Calculated properties

compound, space group, method, B_0 [GPa]
MgSr₂Zn, #225, HISS, 21
MgRu₂Al₃, #123, MACE-MPA-0 (machine-learned potential), 130
Al₃P₂As, #186, GGA-PBEsol, 82
Cs₂AlBr₅, #123, PET-MAD-S 1.6 (machine-learned potential), 11
MgSn₂, #166, r²SCAN, 41
BaAgP, P-6m2, GGA-PBEsol, 59
SrScIr4, F-43m, r²SCAN, 196
W2Al2S3O5, P1, PET-OMAD-S (machine-learned potential), 151